When BaAl4Si3 (space group P4/mmm) (on the lattice of BaMg4Si3) is calculated with DFT-PBEsol, the DOS within ~0.2 eV of E$_{F}$ is 0.363 states/eV per atom. We ran PW91 on AgCuAl$_{2}$ (space group Pmm2) (+4.5% [001] uniaxial strain) and found that its DOS within ~0.2 eV of E$_{F}$ is 0.263 states/eV per atom and its average Fermi velocity is 8.465 10⁵ m/s. We ran DFT (r2SCAN) on PtPd$_{2}$NiSi$_{2}$ (space group P-4m2) (biaxially strained by -0.75% in the (100) plane) and found that its DOS within ~0.2 eV of E$_{F}$ is 0.455 states/eV per atom. When Nb$_{2}$CN (space group P4/nmm) (uniaxially strained by -2.4% along [001], zero transverse strain) is calculated with DFT-PBE, the DOS within ~0.2 eV of E$_{F}$ is 0.417 states/eV per atom and the uniaxial normal stress (compression negative) is -17.47 GPa. We ran DFT (LDA) on Mn$_{2}$NiAuSb$_{2}$ (space group R3m) (at 6 gigapascals) and found that its DOS within ~0.2 eV of E$_{F}$ is 0.375 states/eV per atom, its spin polarisation in the vicinity of the Fermi level is -4.27 % and its highest spin magnetic moment among all atomic sites is 3.936 μB. When Ru$_{3}$Mo$_{2}$NiCu$_{2}$ (space group C222) (keeping the Ru$_{3}$Co$_{2}$NiCu$_{2}$ lattice) is calculated with DFT-PBE, the DOS within ~0.2 eV of E$_{F}$ is 0.873 states/eV per atom. We ran DFT (LDA) on MnFeNi$_{6}$ (space group P4/mmm) and found that its DOS within ~0.2 eV of E$_{F}$ is 0.834 states/eV per atom, its spin polarisation in the vicinity of the Fermi level is -23.35 % and its highest spin magnetic moment among all atomic sites is 3.117 μB. When PtCo3SnS2 (space group R-3m) is calculated with DFT-PBEsol (remark: doubtful), the DOS within ~0.2 eV of E$_{F}$ is 0.835 states/eV per atom and the spin polarisation in the vicinity of the Fermi level is -6.24 %.